First-principles data

Calculations on TaNb$_{3}$ (space group Fm$\bar{3}$m, no. 225) with PBEsol yield a theoretical band-gap energy of 0.00 eV.

With PBE+U, we obtain for PbCoTaO$_{5}$ (space group C2/c, no. 15) a formation enthalpy of -2.25 eV atom⁻¹.